First-principles data

We ran r2SCAN on HfWN2 (space group P-6m2) (+6.75% shear strain between [0001] and [11-20]) and found that its calculated bandgap energy is 0.00 eV. When Mg2CdIn2SiO8 (space group Cm) is calculated with PBE0@PBE, the calculated bandgap energy is 3.74 eV.